monoclinic O₆ThTiZr in Cm, No. 8 was studied in PBEsol, where its shear modulus (Hill average) equals 59.33 GPa, its Young's modulus (Hill average) equals 157.1 GPa, its highest zone-centre vibration of the computed cell equals 733.6 cm⁻¹, its energy of mixing from ThTi2O6 and ThZr2O6 in the C2/m structure equals 11.91 meV/atom, its Poisson's ratio (Hill average) equals 0.324 and its longitudinal speed of sound in a polycrystal equals 5.998 km/s.
monoclinic Al₈CuGd₂Ge₄Pt in C2/m, No. 12 was studied in MACE-MPA-0 (machine-learned potential), where its shear modulus (Hill average) equals 36.50 GPa, its Young's modulus (Hill average) equals 94.99 GPa, its highest zone-centre vibration of the computed cell equals 309.7 cm⁻¹, its energy of mixing from GdPtAl4Ge2 and GdCuAl4Ge2 in the R-3m structure equals -2.779 meV/atom, its Poisson's ratio (Hill average) equals 0.301 and its longitudinal speed of sound in a polycrystal equals 4.727 km/s.
Within optPBE-vdW, monoclinic Mg₂O₃Zn in P2/m, No. 10 is found to have a shear modulus (Hill average) of 98.33 GPa, a Young's modulus (Hill average) of 244.2 GPa, a Poisson's ratio (Hill average) of 0.241, a longitudinal speed of sound in a polycrystal of 7.944 km/s, a transverse speed of sound in a polycrystal of 4.638 km/s and an elastic Debye temperature of 715.4 K.
Within PET-OMat-S (machine-learned potential), tetragonal Mn₄Ni₅Pt₄ in I4/m, No. 87 (remark: not the ground state) is found to have a shear modulus (Hill average) of 70.68 GPa, a Young's modulus (Hill average) of 184.4 GPa, an elastic constant C11 of 222.3 GPa, an elastic constant C12 of 118.9 GPa, an elastic constant C13 of 129.7 GPa and an elastic constant C33 of 212.0 GPa.
Cs4BeAs2 in R-3m was studied in PBE0+SOC, where its shear modulus (Hill average) equals 6.08 GPa, its Young's modulus (Hill average) equals 15.84 GPa, its elastic constant C11 equals 22.53 GPa, its elastic constant C12 equals 10.68 GPa, its elastic constant C13 equals 5.57 GPa and its elastic constant C33 equals 32.12 GPa.
monoclinic Hg₃MgO₂S₂ in C2, No. 5 was studied in PBEsol, where its shear modulus (Hill average) equals 12.36 GPa, its Young's modulus (Hill average) equals 35.09 GPa, its highest zone-centre vibration of the computed cell equals 539.9 cm⁻¹, its energy of mixing from Hg2OS and Mg2OS in the I-42d structure equals -5.603 meV/atom, its Poisson's ratio (Hill average) equals 0.419 and its longitudinal speed of sound in a polycrystal equals 3.434 km/s.
Within PET-OMAD-S (machine-learned potential), CaLa2Ag2Al7 in R3m is found to have a shear modulus (Hill average) of 35.97 GPa, a Young's modulus (Hill average) of 91.91 GPa, a highest zone-centre vibration of the computed cell of 335.8 cm⁻¹, an energy of mixing from Ca3Ag2Al7 and La3Ag2Al7 in the R-3m structure of 0.559 meV/atom, a Poisson's ratio (Hill average) of 0.278 and a longitudinal speed of sound in a polycrystal of 4.873 km/s.
trigonal CsFeH₆MgRb in P3m1, No. 156 was studied in AM05, where its shear modulus (Hill average) equals 13.30 GPa, its Young's modulus (Hill average) equals 33.22 GPa, its highest zone-centre vibration of the computed cell equals 1627 cm⁻¹, its Poisson's ratio (Hill average) equals 0.249, its longitudinal speed of sound in a polycrystal equals 3.530 km/s and its transverse speed of sound in a polycrystal equals 2.041 km/s.
monoclinic AgMo₅ in C2/m, No. 12 was studied in PET-MAD-S 1.6 (machine-learned potential), where its shear modulus (Hill average) equals 98.07 GPa, its Young's modulus (Hill average) equals 253.3 GPa, its Poisson's ratio (Hill average) equals 0.292, its longitudinal speed of sound in a polycrystal equals 5.714 km/s, its transverse speed of sound in a polycrystal equals 3.099 km/s and its elastic Debye temperature equals 409.2 K.
Within SevenNet-0 (machine-learned potential), trigonal Ge₂O₆Zr in P-31m, No. 162 is found to have a shear modulus (Hill average) of 100.2 GPa, a Young's modulus (Hill average) of 257.8 GPa, an elastic constant C11 of 348.6 GPa, an elastic constant C12 of 145.0 GPa, an elastic constant C13 of 136.3 GPa and an elastic constant C33 of 285.9 GPa.
Within Stillinger-Weber (force field), Hg2Zn3Se2Te3 in R3m is found to have a shear modulus (Hill average) of 20.53 GPa, a Young's modulus (Hill average) of 54.54 GPa, an elastic constant C11 of 79.53 GPa, an elastic constant C12 of 38.59 GPa, an elastic constant C13 of 37.79 GPa and an elastic constant C33 of 89.45 GPa.
SrTiF6 in R-3m was studied in PBEsol, where its shear modulus (Hill average) equals 15.56 GPa, its Young's modulus (Hill average) equals 43.13 GPa, its elastic constant C11 equals 85.89 GPa, its elastic constant C12 equals 64.64 GPa and its elastic constant C13 equals 36.27 GPa.
Within SevenNet-l3i5 (machine-learned potential), rhombohedral Cr₈Ru₅ in R-3m, No. 166 is found to have a shear modulus (Hill average) of 59.36 GPa, a Young's modulus (Hill average) of 163.8 GPa, an elastic constant C11 of 312.5 GPa, an elastic constant C12 of 188.5 GPa, an elastic constant C13 of 171.7 GPa and an elastic constant C33 of 359.9 GPa.
Within PBEsol, cubic AgGaInLa in F-43m, No. 216 is found to have a shear modulus (Hill average) of 14.21 GPa, a Young's modulus (Hill average) of 39.91 GPa, an elastic constant C11 of 96.79 GPa, an elastic constant C12 of 55.52 GPa, an elastic constant C44 of 11.03 GPa and a Poisson's ratio (Hill average) of 0.404.
Within PET-OMat-S (machine-learned potential), tetragonal AuPdPtTi in I-4m2, No. 119 is found to have a shear modulus (Hill average) of 73.56 GPa, a Young's modulus (Hill average) of 195.8 GPa, an elastic constant C11 of 246.8 GPa, an elastic constant C12 of 165.8 GPa, an elastic constant C13 of 161.2 GPa and an elastic constant C33 of 266.5 GPa.
Within MACE-MPA-0 (machine-learned potential), trigonal MnNi₃Zn₂ in P-3m1, No. 164 is found to have a shear modulus (Hill average) of 44.75 GPa, a Young's modulus (Hill average) of 121.9 GPa, an elastic constant C11 of 266.3 GPa, an elastic constant C12 of 106.3 GPa, an elastic constant C13 of 70.39 GPa and an elastic constant C33 of 299.1 GPa.